DFT results

Q: What does r2SCAN give for NiCu2Se4 in P-1, No. 2?
A: The copper 3d density of states at the Fermi energy per eV per copper atom is 0.29, the nickel 3d density of states at the Fermi energy per eV per nickel atom is 0.53 and the selenium 4p density of states at the Fermi energy per eV per selenium atom is 0.53.